Calculations on a Hf atom (bonded to 5 O at 1.89 to 2.17 Å; 2.9 Å from the defect's centre; 2.8 Å into the amorphous Hf0.5Zr0.5O2 from the SiO2/Hf0.5Zr0.5O2 interface nearest the channel's lower face) at interstitial H (charge +1; 4.9 Å into the amorphous Hf0.5Zr0.5O2 from the SiO2/Hf0.5Zr0.5O2 interface nearest the channel's upper face) in a stack of Si(001)/SiO2/Hf0.5Zr0.5O2 stack with HSE06 (remark: one small model of the interface) yield a net charge on Hf from ground-state IAO population analysis of 1.58 e.